SmCuPCl in R-3m; r2SCAN+rVV10 shifted to the HSE06 gap (remark: 4f levels left out); theoretical onset above band gap: 0.59 eV; onset of direct absorption at 10 per μm: 1.96 eV; direct absorption at 589 nm: 10 per μm; efficiency of an ideal solar cell 0.5 μm thick by direct absorption: 16.0 %
FeNaCl14 in P1, No. 1; r2SCAN+rVV10 shifted to the HSE06 gap; theoretical onset above band gap: 0.08 eV; onset of direct absorption at 10 per μm: 2.06 eV; direct absorption at 589 nm: 12 per μm; efficiency of an ideal solar cell 0.5 μm thick by direct absorption: 27.7 %